Simulation summary

## RbYIn2Br6 (space group R3), using the RbYIn2Cl6 cell parameters
DFT (PBEsol) results
low-frequency dielectric constant: 10